{"compound": "In4Sn4BiSb3", "space_group": "P-43m", "method": "DFT-r2SCAN", "density [g/cm³]": 6.400, "mean distance to the nearest neighbour [Å]": 3.144, "lattice constant a [Å]": 7.314, "mean distance from Bi to its 4 nearest neighbours [Å]": 3.239, "mean distance from Sb to its 4 nearest neighbours [Å]": 3.144}
{"compound": "YScTa2Ir4Sb3P", "space_group": "Pm", "method": "DFT-HSE06", "density [g/cm³]": 11.48, "mean distance to the nearest neighbour [Å]": 2.585, "lattice constant a [Å]": 6.237, "lattice constant b [Å]": 4.370, "lattice constant c [Å]": 8.811, "β of the conventional cell [°]": 90.80}
{"compound": "Sc8Sn2Se3S3", "space_group": "C2/m", "method": "DFT-r2SCAN", "density [g/cm³]": 4.672, "mean distance to the nearest neighbour [Å]": 2.703, "lattice constant a [Å]": 10.96, "lattice constant b [Å]": 11.00, "lattice constant c [Å]": 7.691, "β of the conventional cell [°]": 134.5}
{"compound": "SiGeBi2Te6", "space_group": "P31m", "method": "r²SCAN+D3(BJ)", "density [g/cm³]": 6.296, "mean distance to the nearest neighbour [Å]": 2.634, "lattice constant a [Å]": 7.323, "lattice constant c [Å]": 7.294, "mean distance from Si to its 4 nearest neighbours [Å]": 2.474, "mean distance from Ge to its 4 nearest neighbours [Å]": 2.539}
{"compound": "TeSeO4", "space_group": "C222_1", "method": "DFT-PBEsol", "density [g/cm³]": 5.351, "mean distance to the nearest neighbour [Å]": 1.808, "lattice constant a [Å]": 6.640, "lattice constant b [Å]": 6.956, "lattice constant c [Å]": 7.271, "mean distance from Te to its 4 nearest neighbours [Å]": 2.031, "observed": "TeSeO4 (Cc): density = 4.927 g/cm³ (X-ray diffraction)"}
{"compound": "Hf2WAl2Ga", "space_group": "C2/m", "method": "DFT-r2SCAN", "density [g/cm³]": 10.66, "mean distance to the nearest neighbour [Å]": 2.768, "lattice constant a [Å]": 9.042, "lattice constant b [Å]": 5.253, "lattice constant c [Å]": 5.297, "β of the conventional cell [°]": 124.7}
{"compound": "niobium(IV) oxide (NbO2)", "space_group": "Pnma", "method": "DFT-r2SCAN", "density [g/cm³]": 5.479, "mean distance to the nearest neighbour [Å]": 1.989, "lattice constant a [Å]": 9.989, "lattice constant b [Å]": 2.917, "lattice constant c [Å]": 5.197, "mean distance from Nb to its 6 nearest neighbours [Å]": 2.061, "observed": "NbO2 (tetragonal, I41/a): density = 5.9 g/cm³ (theoretical density)"}
{"compound": "RuInPb", "space_group": "Imma", "method": "DFT-r2SCAN", "density [g/cm³]": 10.40, "mean distance to the nearest neighbour [Å]": 2.801, "lattice constant a [Å]": 6.277, "lattice constant b [Å]": 6.585, "lattice constant c [Å]": 6.539, "mean distance from In to its 10 nearest neighbours [Å]": 3.061}
{"compound": "Mn4Fe7RhSi4", "space_group": "P-43m", "method": "DFT-PBEsol", "density [g/cm³]": 7.923, "mean distance to the nearest neighbour [Å]": 2.383, "lattice constant a [Å]": 5.573, "mean distance from Fe to its 8 nearest neighbours [Å]": 2.406, "mean distance from Rh to its 8 nearest neighbours [Å]": 2.467}
{"compound": "Ba4As2Se", "space_group": "Fd-3m", "method": "DFT-HSE06", "density [g/cm³]": 4.047, "mean distance to the nearest neighbour [Å]": 3.247, "lattice constant a [Å]": 13.67, "mean distance from Se to its 4 nearest neighbours [Å]": 3.240}
{"compound": "Sr4PdAu3Zn4", "space_group": "Pm", "method": "DFT-r2SCAN", "density [g/cm³]": 7.790, "mean distance to the nearest neighbour [Å]": 2.870, "lattice constant a [Å]": 7.556, "lattice constant b [Å]": 4.671, "lattice constant c [Å]": 7.908, "β of the conventional cell [°]": 90.05}
{"compound": "La2Ir6Zn", "space_group": "P-3m1", "method": "DFT-r2SCAN", "density [g/cm³]": 14.92, "mean distance to the nearest neighbour [Å]": 2.700, "lattice constant a [Å]": 5.592, "lattice constant c [Å]": 6.149, "mean distance from Ir to its 9 nearest neighbours [Å]": 2.797}
{"compound": "Sr2Pt2SbAs3", "space_group": "Amm2", "method": "DFT-r2SCAN", "density [g/cm³]": 8.065, "mean distance to the nearest neighbour [Å]": 2.738, "lattice constant a [Å]": 4.701, "lattice constant b [Å]": 4.602, "lattice constant c [Å]": 17.36, "mean distance from As to its 3 nearest neighbours [Å]": 2.588}
{"compound": "W3Se5Te", "space_group": "Cm", "method": "HSE06+D3", "density [g/cm³]": 9.344, "mean distance to the nearest neighbour [Å]": 2.535, "lattice constant a [Å]": 5.722, "lattice constant b [Å]": 9.909, "lattice constant c [Å]": 6.991, "β of the conventional cell [°]": 105.6}
{"compound": "Cs2PbCd2Se4", "space_group": "C2/m", "method": "DFT-HSE06", "density [g/cm³]": 5.550, "mean distance to the nearest neighbour [Å]": 2.922, "lattice constant a [Å]": 16.86, "lattice constant b [Å]": 4.462, "lattice constant c [Å]": 8.509, "β of the conventional cell [°]": 108.7}
{"compound": "Co8P8Te5Se3", "space_group": "P1", "method": "DFT-HSE06", "density [g/cm³]": 6.932, "mean distance to the nearest neighbour [Å]": 2.291, "lattice constant a [Å]": 5.717, "lattice constant b [Å]": 5.822, "lattice constant c [Å]": 11.47, "mean distance from Se to its 4 nearest neighbours [Å]": 2.445}